First-principles data

crystal  space group  theory  remark  ω_max(Γ) [1/cm]
LaRhGa₃  I4mm, tetragonal  r2SCAN  without LO-TO splitting  231